Ta4IrCo [P4/mcc], (101) surface, 9.8 Å film
functional: r2SCAN meta-GGA
electron work function: 4.46 eV

mercury(II) telluride [F-43m, cubic]
functional: DFT (PBEsol)
R at 589 nm: 37.99 %
refractive index at a wavelength of 589 nm: 2.995
extinction coefficient κ (λ = 589 nm): 1.833
refractive index at a wavelength of 193 nm: 1.176
extinction coefficient κ (λ = 193 nm): 2.087
experiment: refractive index 3.7

(110) Ga2 O7 Si2 surface [C2/m, monoclinic], 4.8 Å thick layer
functional: HSE06 hybrid DFT
calculated minimum direct energy gap: 4.956 eV

thortveitite-type Sc2Ge2O7 [C2/m]
functional: HSE06 hybrid DFT
unit-cell edge length a: 6.544 Å
unit cell dimension b: 8.719 Å
unit-cell edge length c: 4.923 Å

rhombohedral lanthanum manganese oxide
functional: HISS
net magnetization: 0.80 μB/atom

Y2Ni2Cu3 [C2/m], (100) surface, 13.2 Å film
functional: HISS
electron work function: 3.06 eV

(010) C1 Ge1 Si2 surface [C2/m, monoclinic], 3.5 Å thick layer
functional: MVS
electronic density of states near the Fermi level (within about 0.2 eV): 0.050 states/eV per atom

Bi1 O7 Y3 [P-1, triclinic]
functional: HSE06 hybrid DFT
calculated largest Eg near the Fermi energy: 3.282 eV
calculated occupied-unoccupied gap: 3.282 eV

(11-20) As1 Bi1 Hf4 P2 surface [P-6m2, hexagonal], 9.3 Å thick layer
functional: SG4
electron work function: 3.91 eV

Ba1 Ge2 Mg2 Zn2 [R-3m, rhombohedral]
functional: DFT (PBEsol)
calculated energy gap: 0.00 eV

(010) Sn2 Sr1 Zn1 surface [P2₁/m, monoclinic], 9.0 Å thick layer
functional: PET-MAD-S 1.6 (machine-learned potential)
γ_surf: 0.60 J m-2

(110) Al1 Au1 Ca1 Sr1 surface [Amm2, orthorhombic], 9.4 Å thick layer
functional: r2SCAN meta-GGA
γ_surf: 0.66 J m-2

Ni7 V1 [Fm-3m, cubic], neutral vanadium-on-Ni antisite defect (next to 12 Ni), 32-site supercell, μ_Ni at the Ni-rich limit
functional: DFT (PBEsol)
defect formation enthalpy ΔHf: -1.02 eV

LuSbI6 [C2], sheet, 1 layer
functional: r²SCAN+D4
formation energy: -1.17 eV per atom

Ru2CoCu [P-6m2], (11-20) surface, 3.9 Å film
functional: PET-OMat-S (machine-learned potential)
γ_surf: 2.46 J m-2

Mo2 S3 Se3 Ta1 [Cm, monoclinic], two-dimensional crystal, N = 2 layers
functional: rVV10
electronic density of states near the Fermi level (within about 0.2 eV): 0.406 states/eV per atom